Simulation summary

According to TASK, a Ge dangling bond (backed by two Si and one Ge) with added OH near the interface of SiO2 on relaxed Si0.5Ge0.5(001) (located in Si$_{0.5}$Ge$_{0.5}$, interface 2 at a distance of 0.5 Å) (remark: one site in one model; shallow levels aren't counted; a lower structure may be missing) has a defect charge q stable over the whole Si$_{0.5}$Ge$_{0.5}$ bandgap of 0.00 e.